Computed values

| Crystal | Symmetry | System | Functional | Remark | Result |
|---|---|---|---|---|---|
| In1 S2 Sb3 Te4 | P1 | freestanding sheet, 1 layer thick | r2SCAN+D3(BJ) | doubtful | electron affinity χ 4.81 eV |
| AuSn2Sb | R-3m | (10-10) surface, 7.3 Å film | r²SCAN | - | vacuum work function 4.34 eV |
| Rh3 Ta4 | P6/mmm | neutral Ta-on-Rh antisite, in the tantalum-rich limit, using a cell of 28 atoms | HSE | doubtful: it includes the strain energy of another functional's geometry | E_form 0.07 eV |
| MgPt4NiPd3 | Fmm2 | - | EAM (force field) | - | G_VRH 54.38 GPa; VRH-averaged elastic modulus E 149.5 GPa; max. Γ phonon freq. (computed cell) 385.2 cm^-1; energy of mixing ΔE_mix (reference states: MgPt4Pd4 and MgPt4Ni4, both in space group I4/mmm) 5.788 meV per atom; Poisson's ratio from the Hill-averaged bulk and shear moduli 0.374; polycrystalline longitudinal elastic wave velocity v_l 4.290 km/s |
| La1 Pd1 Zn1 | P31m | - | BEEF-vdW | - | average DOS within approximately ±0.4 eV of the Fermi level 0.705 states/eV per atom |
| Co1 Hf1 Si2 Zr1(100) slab | I-4m2 | thickness t = 3.8 Å | PET-OMat-S (machine-learned potential) | - | specific surface energy 1.54 J m-2 |
| As3 Ga4 In3 P4 | R3m | neutral In-on-As antisite (next to 1 Ga and 3 In), cell size N_atoms = 42 | GAM | doubtful: the moment doesn't fit the electron count, so bands are partly filled on this k-mesh | total spin magnetic moment of the cell 0.664 μ_B; largest atomic spin magnetic moment 0.097 μ_B |
| TiVInC | P63mc | (11-20) surface, 7.6 Å film | HSE | - | average DOS within approximately ±0.2 eV of the Fermi level 0.393 states/eV per atom |
| La1 Ru1 Sn3 | I4mm | - | LDA | doubtful: it includes the strain energy of another functional's geometry | ΔH_f -0.50 eV per atom |
| Ag1 Br6 Cs2 Cu1 | I4/mmm | - | GGA-PBEsol | - | ΔH_f -1.08 eV per atom |
| Cu1 Mg1 Se4 Zn2(100) slab | I-42m | thickness t = 8.4 Å | HSE | doubtful: it includes the strain energy of another functional's geometry | specific surface energy 0.67 J m-2 |
| ZnGa6SnN8 | Pm | neutral Ga interstitial, 32-atom cell, from the pure elements | GGA-PBEsol | - | E_form 5.71 eV |
| Ni2 S3 Sn1 | P-3m1 | - | LDA | doubtful | largest atomic spin magnetic moment 0.000 μ_B |
| Be2 Se3 Te1 Zn2 | Pm | - | GGA-PBEsol | - | density 5.113 g/cc; mean nearest-neighbour (NN) spacing 2.321 Å; unit-cell edge length a 6.406 Å; b lattice parameter 3.859 Å; c 6.744 Å; lattice parameter β (conventional cell) 90.42 ° |
| mu-phase Ta7Ni6 | - | - | r²SCAN | - | average DOS within approximately ±0.4 eV of the Fermi level 0.887 states/eV per atom |
| Rh1 Ru1 Ti1 Zn1(110) slab | P4mm | thickness t = 6.5 Å | GGA-PBEsol | - | average DOS within approximately ±0.2 eV of the Fermi level 0.766 states/eV per atom |